SCAN predicts that a neutral vanadium antisite on the gold site in Ag₂AuVS₄ (I4̄2m) (32-atom supercell) has an average DOS within approximately ±0.4 eV of the Fermi level of 0.247 states/eV per atom, a spin polarisation near the Fermi level of 57.85 %, a net spin magnetization integrated over the cell of 4.005 μ_B and a maximum atom-resolved spin moment of 1.965 μ_B.

HSE06 predicts that the (11-20) surface of K2Na2HgAs2 (R-3m) (13.3 Å film) has a theoretical band gap E_g of 1.0 eV.

r2SCAN predicts that LaPdIn (P31m) has an average DOS within approximately ±0.4 eV of the Fermi level of 0.656 states/eV per atom.

SCAN gives SnGePb₃Si₃ (Cm) an average DOS within approximately ±0.4 eV of the Fermi level of 0.136 states/eV per atom.